Ga₂InSbAs₂ (space group P3m1), neutral interstitial Ga (Gaᵢ), 24 atoms/cell
functional: DFT-PBE
DOS within ~0.4 eV of E_F: 0.126 states/eV per atom

Pd₃Co₂Fe (space group Cm)
functional: DFT (r2SCAN)
remark: doubtful: it includes the strain energy of another functional's geometry
formation energy referenced to the Cm phases of FeCo₅ and FePd₅: 34.65 meV atom⁻¹

PbGaY(10-10) (space group P-62m), slab thickness = 19.9 Å
functional: DFT (LDA)
DOS within ~0.2 eV of E_F: 0.585 states/eV per atom

Al₂InYSc₂N₆ (space group P1), C-on-N substitution (CN) (site 2 of 6), 5.56% C substitution
functional: r²SCAN+rVV10
net spin magnetic moment per cell: 1 Bohr magnetons
max. atomic spin moment m_s: 0.405 Bohr magnetons

SnNbVS6 (space group Cm), neutral S vacancy (next to 2 Nb and 1 Sn), 27-atom cell
functional: PBE+D3(BJ)
DOS within ~0.4 eV of E_F: 0.459 states/eV per atom
spin polarization near E_F: 17.56 %
net spin magnetic moment per cell: 2.139 Bohr magnetons
max. atomic spin moment m_s: 0.918 Bohr magnetons

CrNaSe₂(11-20) (space group R-3m), slab thickness = 7.3 Å
functional: HSEsol
max. atomic spin moment m_s: 3.327 Bohr magnetons

Al₃Ti (space group C2/m)
functional: SCAN
DOS within ~0.4 eV of E_F: 0.548 states/eV per atom

HfGeSn₂O₈ (space group Immm)
functional: DFT-PBE
formation energy from the elements: -2.1 eV atom⁻¹

rhombohedral Sb(11-20) (space group R-3m), slab thickness = 4.3 Å
functional: DFT-PBEsol
WF: 4.3 eV
lab value: Sb (R-3m): work function 4.55 eV (polycrystal, preferred literature value)

SnSi5C3Ge3 (space group P1), Sb substituting for Ge (site 1 of 3), 1 in 6
functional: DFT (r2SCAN)
lattice constant a: 3.600 Å
b: 6.252 Å
unit-cell parameter c: 9.553 Å
average distance from the dopant site to its 4 nearest neighbors: 2.493 Å
atomic volume change ΔΩ/Ω_0: 2.366 %

AlInSO₂ (space group P1)
functional: DFT-PBEsol
computed band gap: 1.2 eV

NiGe, slab cut parallel to the (001) plane, roughly 9 Å in thickness, outermost Ge sites occupied by Al
functional: DFT-PBEsol
average distance from each atom to its closest neighbor: 2.320 Å
thickness between the outermost atoms: 7.059 Å
minimum distance d_min from a substitution site to any atom in the rest of the slab: 2.313 Å

Sn2Si3CGe4 (space group Cm)
functional: PET-MAD-S 1.6 (machine-learned potential)
formation energy from the elements: 0.3 eV atom⁻¹

TeO₂(010) (space group P2₁2₁2₁), slab thickness = 4.9 Å
functional: MACE-MPA-0 (machine-learned potential)
γ_surf: 0.3 J/m²

MoSeTe (space group P-3m1), 2D slab, number of layers: 2
functional: PBE+D3(BJ)
EA: 4.4 eV

NiFeBa₂F₈ (space group Cm)
functional: DFT-PBEsol
formation energy from the elements: -2.8 eV atom⁻¹

ZrHfO₄(001) (space group P2₁), slab thickness = 15.8 Å
functional: DFT-PBE
ionization potential (IP): 4.5 eV

NbYBa₂O₆(110) (space group Fm-3m), slab thickness = 9.0 Å
functional: SevenNet-0 (machine-learned potential)
γ_surf: 1.1 J/m²

AlScIn₂N₄(010) (space group Cm), slab thickness = 6.9 Å
functional: PET-OMat-S+D3(BJ) (machine-learned potential)
γ_surf: 1.7 J/m²

NaSi2 (space group P4132), neutral Na vacancy, 24-atom cell, Na-rich
functional: DFT (LDA)
remark: doubtful: it includes the strain energy of another functional's geometry
E_f: 2.0 eV

MoWO₆ (space group Pm), neutral O-site vacancy (VO) (site 1 of 6), 32 atoms/cell
functional: r²SCAN+rVV10
remark: doubtful
net spin magnetic moment per cell: 0.222 Bohr magnetons
max. atomic spin moment m_s: 0.103 Bohr magnetons

Al₂GaN₃ (space group Cmc2₁), C-on-N substitution (CN) (next to 2 Al and 2 Ga), 1 in every 18 substituted
functional: PET-OMat-S (machine-learned potential)
substitution energy: 3.7 eV

zinc-blende GaBi (space group F-43m), (110) surface, 9.1 Å film
functional: DFT-PBE
ionization potential (IP): 4.0 eV

CoIr2 (space group C2/c)
functional: DFT (r2SCAN)
computed band gap: 0.0 eV